[HSE06 hybrid DFT] USSe in Pnma, +0.5% axial strain in the [100] direction (remark: doubtful): calculated bandgap = 0.24 eV